Computed values

* rhombohedral AlBi2O6Sc (No. 146): PBEsol electron effective mass m* 1.11 mₑ